* KAgO in F-43m, no. 216: MACE-MPA-0 (machine-learned potential) lowest ω_opt(Γ) (< 0 if imaginary) 93.49 cm-1
* K2PdC2 in P-3m1, no. 164, -2.25% (10-10) biaxial strain, out-of-plane dimension fixed: DFT-PBEsol lowest ω_opt(Γ) (< 0 if imaginary) 55.08 cm-1